Computed values

With EAM (force field), we obtain for WAu3 (space group Fm-3m) (remark: doubtful: the cell and its end members may not have kept one structure) a mixing energy relative to W and Au in the Im-3m structure of 416.1 meV atom⁻¹.